Calculated properties

Task: estimate the DFT (PBE) result for Ti2Pt2SiGe (P-4m2) (remark: doubtful).
Answer: conduction-band effective mass 0.54 m₀

Task: estimate the PBE0@PBE result for rhombohedral SrMgSeTe (No. 160).
Answer: calculated lowest direct band-gap energy E$_{dir}$ 3.188 eV

Q: What does DFT (PBE) give for cubic ReRu (No. 221) (remark: doubtful)?
A: The net magnetization is 0.2 μB per atom.

Q: What does DFT-LDA give for Co2GePd2Si5 (P4mm) (remark: doubtful: it includes the strain energy of another functional's geometry)?
A: The E$_{form}$ is -0.3 eV atom⁻¹.

Q: What does DFT-LDA give for trigonal GeSi$_2$ (No. 156) (+2% uniaxial strain along [0001], other dimensions held)?
A: The m$_h$* (harmonic average over directions) is 0.178 m₀, the energy difference ΔE with respect to the unstrained lattice is 4.723 meV/atom and the tension-positive uniaxial stress is 3.685 GPa.

Task: estimate the DFT (PBEsol) result for rhombohedral ZrTaNbVC$_4$ (No. 160) (+3% biaxial strain in the (0001) plane).
Answer: relative change in the (0001) interplanar spacing -2.109 %

Q: What does DFT (PBE) give for monoclinic Cu$_2$IrAg (No. 12)?
A: The density of states N(E) averaged over approximately E$_F$ ± 0.2 eV is 0.656 states/eV per atom and the average electron speed at the Fermi level is 4.021 10⁵ m/s.

Q: What does DFT (PBEsol) give for rhombohedral CuAl (No. 166)?
A: The density of states N(E) averaged over approximately E$_F$ ± 0.2 eV is 0.346 states/eV per atom and the average electron speed at the Fermi level is 8.873 10⁵ m/s.

Task: estimate the HSE06@PBE result for Hf2SrBaO6 (P4_2/mcm).
Answer: calculated energy band gap 5.5 eV

Task: estimate the WC result for monoclinic Al2GaInAsP2Sb (Pm) (shear strain of +0.75% between the [001] and [010] directions).
Answer: calculated energy band gap 0.2 eV

Task: estimate the PET-OMat-S (machine-learned potential) result for tetragonal RuCoTiSi$_6$ (No. 107).
Answer: E$_{form}$ -0.3 eV atom⁻¹

Task: estimate the r2SCAN meta-GGA result for Sb (Pm-3m) (at 3 GPa).
Answer: density of states N(E) averaged over approximately E$_F$ ± 0.2 eV 0.450 states/eV per atom and average electron speed at the Fermi level 16.42 10⁵ m/s

Q: What does DFT-LDA give for tetragonal SrPd$_2$As$_2$ (No. 139)?
A: The volume is 19 Å³/atom.

Task: estimate the rVV10 result for tetragonal Fe$_2$OSe (No. 123) (remark: not the ground state).
Answer: E$_{form}$ -0.5 eV atom⁻¹

Task: estimate the DFT (PBEsol) result for tetragonal PdPtGe$_2$ (No. 99).
Answer: volumetric mass density 11.95 g/cm^3, nearest-neighbor distance averaged over all atoms 2.523 Å, unit cell dimension a 3.496 Å, lattice constant c 5.082 Å and mean distance d$_{avg}$ of the 10 nearest atoms from the Pt site 2.747 Å

Q: What does DFT (PBEsol) give for LaNbO4 (P-4m2) (on the lattice of YNbO4)?
A: The m$_h$* (harmonic average over directions) is 1.173 m₀.